Simulation summary

Crystal & Space group & Case & Functional & Result \\
\hline
rhombohedral La$_3$Ir$_2$ & R$\bar{3}$, rhombohedral & - & r2SCAN & atomic volume 26.8 Å³ per atom \\
rhombohedral Li$_2$TaNbO$_6$ & R3, rhombohedral & - & PBE & formation energy -2.64 eV per atom \\
TiSiO4 & P2 & +3% biaxial strain in the (100) plane, other dimensions held & B3LYP & calculated electronic band gap 5.77 eV \\
orthorhombic LiInOTe & Pmm2, orthorhombic & +1.6% isotropic strain within the (001) plane & LDA & longest O–X distance (X = first-shell neighbor) 2.115 Å \\